Simulation summary

Task: estimate the r2SCAN result for a Ga atom (bonded to 4 O; 3.51 Å from the defect) at interstitial H (charge -1; as H on metal; nearest metals Zn at 1.7 Å, In at 2.1 Å, Zn at 2.9 Å, In at 2.9 Å and Ga at 3.3 Å) in low-density a-InGaZnO₄ model with ρ = 4.75 g·cm⁻³ (remark: such values missed their lab check; a learned potential made the glass; usually not the lowest form at this charge).
Answer: quadrupole coupling C_Q of ⁷¹Ga 18.4 MHz and field-gradient asymmetry η 0.54